Relaxed structures from a DFT study of these cases:
- solid C10H16N2S4Te (SMILES S=C(S[Te]SC(=S)N1CCCC1)N1CCCC1); molecular crystal
- gaseous C10H16N2S4Te (SMILES S=C(S[Te]SC(=S)N1CCCC1)N1CCCC1)

They can include metastable forms, forms that only their symmetry keeps from distorting, and reference structures, such as a clean host or a free molecule. Many lattices were held, and may come from another functional.

The crystal (C10H16N2S4Te), relaxed in rev-vdW-DF2 with the lattice free:
{"group": "P2_1/c", "cell": {"a": 7.786, "b": 11.657, "c": 17.624, "beta": 112.96}, "sites": [["C", "4e", 0.0887, 0.1812, 0.9858], ["C", "4e", 0.1036, 0.6649, 0.7322], ["C", "4e", 0.1212, 0.1962, 0.462], ["C", "4e", 0.1427, 0.1251, 0.5381], ["C", "4e", 0.1795, 0.7392, 0.2959], ["C", "4e", 0.2067, 0.5568, 0.7767], ["C", "4e", 0.2127, 0.1737, 0.0776], ["C", "4e", 0.2334, 0.575, 0.8665], ["C", "4e", 0.2927, 0.1759, 0.6859], ["C", "4e", 0.3113, 0.7434, 0.4477], ["H", "4e", 0.0055, 0.1641, 0.4069], ["H", "4e", 0.0064, 0.0934, 0.5351], ["H", "4e", 0.0482, 0.1554, 0.786], ["H", "4e", 0.0586, 0.6689, 0.5236], ["H", "4e", 0.0744, 0.6742, 0.2933], ["H", "4e", 0.1125, 0.5425, 0.8781], ["H", "4e", 0.1259, 0.1151, 0.9503], ["H", "4e", 0.1285, 0.0223, 0.2514], ["H", "4e", 0.1309, 0.6826, 0.6768], ["H", "4e", 0.1562, 0.1165, 0.1122], ["H", "4e", 0.2372, 0.0509, 0.5489], ["H", "4e", 0.2504, 0.1924, 0.4504], ["H", "4e", 0.299, 0.6942, 0.2904], ["H", "4e", 0.3434, 0.5498, 0.772], ["H", "4e", 0.3556, 0.1445, 0.0882], ["H", "4e", 0.3611, 0.5352, 0.9114], ["N", "4e", 0.2195, 0.2069, 0.6067], ["N", "4e", 0.2444, 0.7008, 0.876], ["S", "4e", 0.2932, 0.0374, 0.7172], ["S", "4e", 0.3291, 0.5973, 0.4516], ["S", "4e", 0.3805, 0.6791, 0.0392], ["S", "4e", 0.3937, 0.2173, 0.2585], ["Te", "4e", 0.4897, 0.1354, 0.8756]]}

A free molecule (10 C, 16 H, 2 N, 4 S and 1 Te atoms), relaxed in rev-vdW-DF2:
33
pbc="F F F"
H -1.229 -3.94 1.479
H -2.913 -3.614 0.994
H -3.615 -1.76 4.076
H -2.236 -2.649 4.763
H 1.594 1.852 -4.07
H 2.88 1.044 -3.138
H 3.549 4.368 -1.737
H 1.918 4.951 -2.141
H -3.246 -5.614 2.359
H -1.913 -5.166 3.451
H -3.902 -4.44 4.721
H -4.656 -3.789 3.245
H 3.561 2.641 -5.288
H 4.546 2.668 -3.805
H 2.253 4.591 -4.518
H 3.914 5.041 -4.061
S -1.611 0.033 3.247
S 1.184 3.425 0.106
S -0.854 -1.331 0.712
S 0.896 0.792 -1.255
Te -0.144 1.105 1.066
C -1.625 -1.347 2.265
C 1.484 2.424 -1.229
N -2.228 -2.486 2.652
N 2.176 2.857 -2.297
C -2.239 -3.726 1.863
C -2.954 -2.626 3.922
C 2.503 2.026 -3.464
C 2.695 4.226 -2.425
C -2.753 -4.769 2.859
C -3.694 -3.956 3.757
C 3.541 2.865 -4.213
C 3.117 4.305 -3.895
